Calculations on a neutral vacancy on the sulfur sublattice (V_S) (site 2 of 2) in dipotassium disulfide (space group P6̄2m) (supercell size: 36 atoms, chemical potential limit: S-rich) with DFT (PBEsol) (remark: doubtful: it includes the strain energy of another functional's geometry) yield a formation energy E_f of 1.1 eV.
With MACE-MPA-0 (machine-learned potential), we obtain for a neutral O vacancy (site 5 of 6) in Ba2SrTi3O9 (space group Pmm2) (30-atom cell, from the pure elements) a formation energy E_f of 5.2 eV.
Calculations on a neutral vacancy on the silver sublattice (V_Ag) (next to 4 Ag and 8 Au) in Ag₃Au₅ (space group I4/mmm) (supercell size: 32 atoms, chemical potential limit: Au-rich) with optB88-vdW (remark: doubtful: it includes the strain energy of another functional's geometry) yield a formation energy E_f of 0.7 eV.
With DFT (PBEsol), we obtain for a neutral vacancy on the carbon sublattice (V_C) (next to 3 Cr and 3 Mo) in NbMoCr₂Al₂C₂ (space group P3m1) (32-site supercell, all Δμ = 0 relative to the elemental phases) (remark: doubtful: it includes the strain energy of another functional's geometry) a formation energy E_f of 0.9 eV.
Calculations on neutral antisite magnesium on the cadmium sublattice (Mg_Cd) in Mg₂CdZnO₄ (space group R3̄m) (32-site supercell, all Δμ = 0 relative to the elemental phases) with DFT (LDA) (remark: doubtful: it includes the strain energy of another functional's geometry) yield a formation energy E_f of -3.1 eV.
Calculations on a neutral vacancy on the rubidium sublattice (V_Rb) in perovskite-type rubidium niobate (space group Amm2) (30-site supercell, all Δμ = 0 relative to the elemental phases) with DFT (PBEsol) yield a formation energy E_f of 4.4 eV.
Calculations on a neutral Zr-on-Nb antisite in ZrNbCN (space group R3m) (28-atom cell, from the pure elements) with DFT (LDA) yield a formation energy E_f of -0.9 eV.
With DFT (PBEsol), we obtain for a neutral C interstitial in Nb2MoN3 (space group Cmcm) (36-atom cell, from the pure elements) (remark: doubtful: it includes the strain energy of another functional's geometry) a formation energy E_f of 4.4 eV.
With DFT (PBE), we obtain for neutral interstitial lithium (Liᵢ) in ScGaN₂ (space group P3m1) (36-site supercell, all Δμ = 0 relative to the elemental phases) (remark: doubtful: it includes the strain energy of another functional's geometry) a formation energy E_f of 1.6 eV.
Calculations on a neutral vacancy on the indium sublattice (V_In) (site 1 of 3) in InAlN₂ (space group P3m1) (36-site supercell, all Δμ = 0 relative to the elemental phases) with PET-OMat-S (machine-learned potential) yield a formation energy E_f of 5.9 eV.
With DFT (PBEsol), we obtain for a neutral vacancy on the beryllium sublattice (V_Be) (site 5 of 5) in Be₅ZnO₆ (space group Cm) (36-site supercell, all Δμ = 0 relative to the elemental phases) (remark: doubtful: it includes the strain energy of another functional's geometry) a formation energy E_f of 8.4 eV.
Calculations on a neutral vacancy on the antimony sublattice (V_Sb) in Al₄SbAs₃ (space group P4̄3m) (32-site supercell, all Δμ = 0 relative to the elemental phases) with MACE-MPA-0+D3(BJ) (machine-learned potential) yield a formation energy E_f of 2.5 eV.
Calculations on neutral interstitial hydrogen (Hᵢ) in θ-tantalum mononitride (space group P6̄m2) (supercell size: 36 atoms, chemical potential limit: Ta-rich) with DFT (PBEsol) yield a formation energy E_f of 1.0 eV.
Calculations on a neutral vacancy on the arsenic sublattice (V_As) (site 1 of 2) in Ga₅P₃As₂ (space group Cm) (30-site supercell, all Δμ = 0 relative to the elemental phases) with rSCAN (remark: doubtful: it includes the strain energy of another functional's geometry) yield a formation energy E_f of 3.3 eV.
With SevenNet-0 (machine-learned potential), we obtain for the neutral carbon self-interstitial (Cᵢ) in Zr₅CN₄ (space group R3̄m) (30-site supercell, all Δμ = 0 relative to the elemental phases) (remark: doubtful) a formation energy E_f of 2.2 eV.
Calculations on a neutral vacancy on the silver sublattice (V_Ag) (site 4 of 5) in Ag₁₁CuSn₄ (space group Fmm2) (32-site supercell, all Δμ = 0 relative to the elemental phases) with PET-MAD-S 1.6 (machine-learned potential) yield a formation energy E_f of 0.4 eV.